Calculated properties

DFT (PBEsol) run on Co1 Fe5 Pd4 in Cmmm, no. 65 finished: largest local magnetic moment (spin contribution) = 2.939 μB